Task: estimate the LDA result for As_Ge (5-fold site) in Ge2 Rh2 U1 (space group Cmme, orthorhombic) (1 in 12) (remark: not the ground state).
Answer: density of states within about 0.4 eV of the Fermi level 1.748 states/eV per atom, spin polarisation near the Fermi level 60.89 %, net spin moment of the cell 9.662 μB and largest spin moment on one atom 1.658 μB

Task: estimate the mBEEF result for the (100) face of Be1 Cd4 Te5 (space group Imm2, orthorhombic) (8.9 Å film) (remark: doubtful: it includes the strain energy of another functional's geometry).
Answer: surface energy 0.20 J/m2